| Compound | Case | Method | Remark | Result |
|---|---|---|---|---|
| a-InGaZnO (In:Ga:Zn = 2:3:1) | nearest metal to an H on metal at an O vacancy holding one H (charge +1) | HSE06 on r2SCAN geometries | such values missed their lab check; a learned potential made the glass; some sites include a lasting rearrangement of the glass | mean absolute ⁷¹Ga quadrupolar coupling constant C_Q over 6 sites where that atom is Ga 19.8 MHz; minimum absolute ⁷¹Ga quadrupolar coupling constant C_Q among 6 sites where that atom is Ga 14.5 MHz; greatest absolute value of e²qQ/h (C_Q) for ⁷¹Ga among 6 such sites occupied by gallium 28.8 MHz; standard deviation (1σ) of the magnitude of the ⁷¹Ga quadrupolar coupling constant C_Q over 6 sites where that atom is Ga 5.8 MHz |
| a-In-Ga-O (cation ratio In:Ga = 1:1) | metal with a share of the trapped electrons at an O vacancy holding one H (charge -1; with two electrons trapped on metals) | HSE06 on r2SCAN geometries | such values missed their lab check; a learned potential made the glass; some sites may ionize in a larger cell; most sites are probably less stable than at charge +1 | mean absolute ⁷¹Ga quadrupolar coupling constant C_Q over 4 sites where that atom is Ga 28.2 MHz; minimum absolute ⁷¹Ga quadrupolar coupling constant C_Q among 4 sites where that atom is Ga 12.7 MHz; greatest absolute value of e²qQ/h (C_Q) for ⁷¹Ga among 4 such sites occupied by gallium 54.1 MHz; standard deviation (1σ) of the magnitude of the ⁷¹Ga quadrupolar coupling constant C_Q over 4 sites where that atom is Ga 18.4 MHz |